Q: What does B2GP-PLYP-D3(BJ)//ωB97X-D3(BJ) give for the gas-phase dissociative ionization e⁻ + MoI3 → MoI2⁺ + I + 2 e⁻ (remark: not checked against measurements; includes a large, rough spin-orbit shift)?
A: The 0 K thermochemical threshold energy is 10.73 eV.